compound  space group  system  theory  calculated band gap [eV]
SnRb2H5F  I4mm  +0.75% uniaxial strain parallel to [100]  PBEsol+D3(BJ)  1.77